Calculated properties

crystal & system & functional & remark & result \\
\hline
clean amorphous InGaZnO₄ surface & surface Zn atom (bonded to 3 O, and to C of the adsorbate; 1.6 Å below the adsorbate-free surface's top heavy atom) beside intact adsorbed GaMe3, coverage 0.86 × 10¹⁴ cm⁻² & HSE06 ΔSCF on r²SCAN+rVV10 geometries & its lab check passed, but had no case like this; one small patch, and a learned potential made the glass; at best metastable, as a reacted form is lower & core-level Zn 2p3/2 binding-energy shift (relative to the substrate's own line) 0.32 eV \\
hydroxylated wurtzite ZnO(0001), with 5.6 bridging OH per nm² & surface Zn atom (bonded to 3 O, and to Br of the adsorbate; 1.4 Å below the adsorbate-free surface's top heavy atom; one of 2 alike) beside reacted HBr (split into Br (on Zn) and H (on O)), coverage 0.92 per nm² & r²SCAN ΔSCF on r²SCAN+rVV10 geometries & its lab check passed, but had no case like this; the slab has an unscreened polarization field; the slab's own field lowers the top's lines by roughly 0.2 eV against the substrate's; other products may be lower & core-level Zn 2p3/2 binding-energy shift (relative to the substrate's own line) 0.50 eV; initial-state part of the Zn 2p3/2 shift (relative to the substrate's own line) 0.48 eV \\